crystal  system  theory  remark  result
NiSi2/InGaAs2(110) metal-semiconductor junction  -  r²SCAN with HSE06 band edges  this method failed a lab check: a barrier's change between two contacts on one III–V crystal; this method failed a lab check: a barrier's change between two nitrides or other such compounds on Si or Ge  electron barrier -0.07 eV; hole barrier 0.59 eV
ScZn/GaN(10-10) metal-semiconductor junction  -  r2SCAN  -  interface energy -1.33 J/m²
amorphous Ta0.7Ti0.3O2.35 deposited on 4H-SiC  -  r²SCAN with hybrid band edges  a learned potential made the glass  hole barrier 2.122 eV
MgTa2O6(101) (P4_2/mnm)/K2SnCl6(100) (Fm-3m) junction  -  r²SCAN+rVV10 with HSE06 band edges  -  valence offset (film less substrate) -0.52 eV; conduction offset (film less substrate) 0.23 eV
Pd3Sn(110) (Pm-3m)/TiO2(112) (I4_1/amd) junction  -  r²SCAN+rVV10  -  shortest distance across 2.09 Å; interface dipole -1.10 eV
HfO2(10-1) (P2_1/c)/Fe(110) (Im-3m) junction  -  r²SCAN+rVV10  this method missed its lab check  electronic permittivity of the film along the normal 4.43
substitutional Sn on the Al, Ga or In site at the In0.5Al0.5As/In0.5Ga0.5As(001) heterointerface  1.44×10¹⁴ cm⁻²  r2SCAN  -  segregation energy (from the interior of In0.5Ga0.5As) 0.05 eV; segregation energy (from the interior of In0.5Al0.5As) -0.09 eV; partition energy (inside In0.5Al0.5As less inside In0.5Ga0.5As) 0.14 eV
SiGe(110) (F-43m)/InGaP2(100) (P-4m2) [zincblende (110)] junction  -  r²SCAN+rVV10 with dielectric-dependent hybrid r²SCAN band edges  not checked against measurements  valence offset (film less substrate) 0.64 eV; conduction offset (film less substrate) -0.25 eV
Co2Si(001) (Pnma)/AlInP2(100) (P-4m2) [zincblende (110)] junction  -  r²SCAN+rVV10  this method failed a lab check: work of separation  work of separation 2.42 J/m²
WSi2N4 on GeSe  -  r²SCAN+rVV10 with HSE06 band edges  -  electron barrier from the lower sheet into the upper 0.156 eV
ZnSiAs2(110) (I-42d)/RbHgF3(110) (Pm-3m) junction  -  r²SCAN+rVV10  -  work of separation 1.57 J/m²; shortest distance across 1.63 Å; interface dipole 0.14 eV
amorphous Sr0.8Hf0.2O1.2 deposited on GaN  -  r²SCAN with hybrid band edges  a learned potential made the glass; this method failed a lab check: barrier for electrons  electron barrier 1.537 eV